Simulation summary

a single Nb adatom at a close-packed step of Ta(110) | DFT-PBEsol | distance to the nearest Ta atom at the step's foot 2.56 Å | net Bader charge at the bottom of the step -0.07 e | absolute Hirshfeld spin moment at the foot of the step 0.00 μ_B